Computed values

Crystal & Symmetry & Case & Method & Frequency below which heat is carried (50%) [cm-1] & Frequency below which heat is carried (90%) [cm-1] \\
\hline
CuGa5Te8 & P-42m, tetragonal & at 600 K & r2SCAN+rVV10 & 33 & 67 \\
ordered In1.5Al0.5O3 & R-3, rhombohedral & at 300 K & r2SCAN & 59 & 118 \\
CoTi2O2(PO4)2 & P21/c & at 600 K & r2SCAN+U & 77 & 422 \\
podlesnoite (BaCa2(CO3)2F2) & - & at 300 K & r2SCAN & 56 & 242 \\
Ba3Ir2O9 & R-3c & at 600 K & r2SCAN & 42 & 155 \\
SrAg2SnSe2S2 & C2 & at 300 K & r2SCAN+rVV10 & 28 & 103 \\
IrPTe & P213 & at 300 K & r2SCAN & 87 & 124 \\
BiNiIO6 & P-31c, trigonal & at 600 K & r2SCAN & 57 & 306 \\